V2CoNi5 (I4/mmm) was studied in BEEF-vdW (remark: doubtful: it includes the strain energy of another functional's geometry), where its mixing energy relative to VCo3 and VNi3 in the Pm-3m structure equals -17.74 meV atom⁻¹.